{"compound": "MgLaAu2Zn2", "space_group": "P-3m1", "method": "SevenNet-0 (machine-learned potential)", "ΔH_f [eV per atom]": -0.57}
{"compound": "A15 Nb3Pt", "space_group": "Pm-3n", "method": "PBEsol", "ΔH_f [eV per atom]": -0.42}